Calculated properties

dissociation of adsorbed CH₃NH₂ into adsorbed CH₃NH and H on Ru(101̄1) by rev-vdW-DF2 (remark: not checked against measurements) → surface reaction energy ΔE, each adsorbate in its own cell -0.46 eV
splitting of the silicon model compound Si(SiH₃)₂F-SiH₃ at the Si-Si bond by HF in water, 3 additional explicit water molecules, 1 M etchant, associative mechanism by ωB97M-V/SMD//B3LYP-D4 (remark: this method missed its lab check; in ωB97M-V/SMD it lies below a neighboring minimum, so is no barrier from that side) → relative Gibbs energy of TS1 (Si-F bond forming and H transfer, 25 °C, separated reactants taken as zero) 32.7 kJ mol⁻¹
Pbca HfO₂ doped with 3.12% Si on the cation sublattice plus 3.12% uncompensated vacancies on the O sublattice, no applied stress, one SQS realization with cell contents Hf₃₁SiO₆₂ by PBEsol (remark: not checked against measurements) → energy difference from the polar Pca2_1 phase, E − E(Pca2_1) -25.4 meV per formula unit
substitutional N at the O site in a-InGaZnO with In:Ga:Zn = 2:1:3, at an O site with original bond lengths of 1.85 and 2.10 Å (Zn–O) and 2.15 Å (In–O) by HSE06 (remark: a learned potential made the glass; not checked against measurements, and a related check on crystals missed; the RPA puts such levels lower in energy; one site in one model) → transition level ε(-/+) measured down from the CBM 0.50 eV
pristine molybdenum (110) substrate, C atom (bonded to H and 2 C) of intact adsorbed HfCp2Me2, adsorbed at an areal density of 0.89/nm² by RPBE ΔSCF on r2SCAN+rVV10 geometries (remark: not checked against measurements; partly dissociated, with a bond stretched by over 18%; at best metastable, as a reacted form is lower) → core-level C 1s binding-energy shift (relative to C bonded to H, 2 C and Hf in gaseous HfCp2Me2, after adding the adsorbate-free surface's work function) -1.47 eV
the gas-phase dissociative ionization e⁻ + NH2 → NH + H⁺ + 2 e⁻ by r2SCAN-D4//ωB97X-D3(BJ) (remark: not checked against measurements) → 0 K thermochemical limit for the reaction 17.56 eV
amorphous InGaZnO4 (cooled at 3 K/ps), O atom (bonded to 2 In and 1 Ga; 3.40 Å from the defect) at an O vacancy holding one H (charge -1; as H on metal; the missing O was bonded to 2 Ga and 1 Zn; nearest metals Ga at 1.6 Å, Zn at 1.7 Å, Ga at 2.1 Å, Ga at 3.1 Å and Zn at 3.5 Å) by LAK on r2SCAN geometries (remark: such values missed their lab check; a learned potential made the glass; it may ionize in a larger cell; metals trap two of the electrons, and in HSE06 such forms are almost never as stable as charge +1) → oxygen-17 quadrupolar coupling C_Q 5.25 MHz
aq. reaction producing PH₃ + GaFCl₂(H₂O) from HF + GaCl₂(PH₂)(H₂O), un-ionized molecules at 1 M in pure water, without explicit solvation by DLPNO-CCSD(T)/CBS//B3LYP-D4 plus ωB97M-V/SMD solvation (remark: checked against only a few measurements; the continuum hydrates HF too weakly) → ΔrG(25 °C) -40.7 kJ mol⁻¹
rutile-type TiO₂, space group P1, (101) layer strained 50% of the way from its unstrained lattice to that of WO₂ by r2SCAN+rVV10 (remark: not checked against measurements; its symmetry isn't settled) → O contribution to the valence band maximum 0.95, Ti contribution to the valence band maximum 0.05, Ti contribution to the conduction band minimum 0.96
bare Cu(111), reaction Ru(EtCp)2 → Ru(EtCp)* + EtCp* (Ru(EtCp)2 = bis(ethylcyclopentadienyl)ruthenium) at a full inhibitor layer of iodoethane (bound by EtI → C2H5* + I*; 2.7 per nm²), less one molecule per cell,, 1.48 nm² cell by optB88-vdW//r2SCAN+rVV10 (remark: not checked against measurements; the inhibitors move aside, over an unknown barrier) → E(adsorbed products) − E(separated reactants) -0.11 eV
the gas-phase dissociative electron attachment e⁻ + Mo(OH)2 → Mo(OH) + OH⁻ by PBE0-D3(BJ)//ωB97X-D3(BJ) (remark: not checked against measurements) → 0 K thermochemical limit for the reaction 2.58 eV
the aqueous equilibrium [Zn(OH)(H2O)5]⁺ ⇌ [Zn(OH)2(H2O)3] + H2O + H⁺ by ωB97M-V/SMD//B3LYP-D4 with 12 explicit outer waters plus a DLPNO-CCSD(T) correction found without them (remark: the same calculation in ωB97M-V/SMD missed its lab check; the method's mean absolute error on like measurements is 1.9 log units) → negative base-10 logarithm of the acid dissociation constant at 25 °C 8.2
W-for-Ga substitution with extra H near the interface of a-SiO₂ capping a-InGaZnO₄ (model 2), within non-crystalline InGaZnO₄, 6.8 Å from interface no. 1 by HSE06 (remark: one site in one model; includes a wider rearrangement of the stack; binding against interstitial H probably comes from the glass's unlike sites, not an attraction; an unsure charge correction; not checked against measurements) → E_bind (> 0 if bound) relative to interstitial H 5.0 Å into amorphous InGaZnO₄, EF at mid-gap (a-InGaZnO₄) 0.78 eV
free-standing monolayer SnSe (puckered) by dielectric-dependent range-separated hybrid r2SCAN (remark: such values missed their lab check) → VBM w.r.t. vacuum -5.08 eV
amorphous indium gallium zinc oxide with an atomic ratio of In:Ga:Zn = 2:2:1, In atom (bonded to 6 O; 2.70 Å from the defect) at interstitial H (charge +1; as a hydroxyl; nearest metals In at 2.5 Å, In at 2.7 Å, In at 2.7 Å, In at 2.7 Å and Zn at 2.7 Å) by HSE06 on r2SCAN geometries (remark: such values missed their lab check, which had only other elements; a learned potential made the glass; includes a lasting rearrangement of the glass) → QCC C_Q for In-115 -162 MHz
vacant N site close to the coherent, pseudomorphic Al₀.₂₅Ga₀.₇₅N/GaN(0001) interface, 1.0 Å into the Al0.25Ga0.75N from interface 1, the Ga face, (0001), of GaN against Al0.25Ga0.75N, total charge +2, reaction: H in the N vacancy → the vacancy + H on a nearby anion by r2SCAN + transition-state theory with a kT/h prefactor (remark: one path at one site in one model; not checked against measurements) → log₁₀ of the forward reaction rate (s⁻¹) including zero-point energy at 125 °C -16.3, log₁₀ of the forward reaction rate (s⁻¹) including zero-point energy at 400 °C -4.1
diamond cubic Si [Fd-3m], interstitial H, net spin 0 μB at charge +1 and 1 μB at charge 0 by r2SCAN (remark: one charge is never the lowest (negative U); such values missed their lab check) → luminescence band width at 0 K for capture of an electron by the defect with charge +1 0.08 eV, full width at half maximum of the emission band at 0 K for hole capture at charge 0 0.08 eV
coordination change in water from six-coordinate octahedral [CdCl(OH)(H₂O)₄] to five-coordinate trigonal bipyramidal [CdCl(OH)(H₂O)₃] (both in the singlet state), balancing H2O in the liquid state by ωB97M-V/SMD//B3LYP-D4 with 12 explicit outer waters and a learned potential's vibrations (remark: not checked against measurements; unsure by about 10 kJ/mol) → ΔG°(25 °C) 4.0 kJ mol⁻¹
amorphous Ta2O5 with 4.7 OH per nm², reaction O-H* + HfCpCl3 → O-HfCl3* + CpH (HfCpCl3 = trichloro(cyclopentadienyl)hafnium), 1.27 nm² cell by r2SCAN+rVV10 (remark: this method missed its lab check on barriers; one patch of a glass that a learned potential made; other bonds change too; the slab has a lower form) → apparent barrier (transition state vs. separated reactants) -0.69 eV
AlMe2Cl adsorbed on GaAs(100)-(2×2), ending in As dimers with one H each, coverage 0.78 per nm², intact by HSE06-D3//r2SCAN+rVV10 (remark: not checked against measurements) → adsorption energy relative to half a free dimethylaluminum chloride molecule, [AlMe2Cl]2 -0.65 eV
wurtzite AlN, hydrogen–zirconium defect pair (Hᵢ–Zr_Al), minimum-energy configuration at every charge state by HSE06 (remark: not checked against measurements) → relaxation volume ΔV_rel of the -1 charge state, Fermi energy at the valence band edge 13.1 Å^3, relaxation volume at charge -1, Fermi level at the bottom of the conduction band 6.1 Å^3, sensitivity of the defect formation energy to biaxial tensile strain in the (001) plane, charge state -1, electron chemical potential at the VBM -423 meV/%, strain derivative of the defect formation energy for uniaxial stress along [100] (tensile strain positive), charge state -1, EF at the VBM, minimum over defect orientations -156 meV/%, max ∂E_form/∂ε for [100] uniaxial stress, tension positive, maximum taken over orientations, charge state q = -1, εF = VBM -137 meV/%
baddeleyite-type HfO₂, boron substitutional on hafnium (B_Hf), charge -1, C1 symmetry, local vibrational mode: the 2nd highest of 3 by r2SCAN → proportion of the vibrational mode's kinetic energy localised on the boron of the defect 0.67, normalized kinetic energy distribution (KED) weight in the mode for a neighboring O atom 1.38 Å away from the defect's B 0.17, normalized kinetic energy distribution (KED) weight in the mode for a neighboring O atom 1.40 Å away from the defect's B 0.11, normalized kinetic energy distribution (KED) weight in the mode for a neighboring O atom 1.36 Å away from the defect's B 0.03
substitutional N at the O site in a-InGaZnO with In:Ga:Zn = 3:1:1, Fermi level at the conduction band edge, reference states ½N₂ and ½O₂, oxygen site with original nearest neighbors Zn (1.92 Å) and In (2.06, 2.08 Å) by HISS (remark: a learned potential made the glass; not checked against measurements, and a related check on crystals missed; one site in one model) → formation energy of the defect in the +1 charge state 5.87 eV, formation energy of the defect in the -1 charge state 3.86 eV
P42/nmc tetragonal Hf₀.₅Zr₀.₅O₂:(Sc,F), Sc on 6.25% of cation sites, F on 3.12% of anion sites, no applied stress, one SQS realization with cell contents Hf₁₅Zr₁₅Sc₂O₆₂F₂ by HSE06 (remark: not checked against measurements; the cell is held, and may deform if free) → average ion-clamped dielectric constant ε∞ 4.51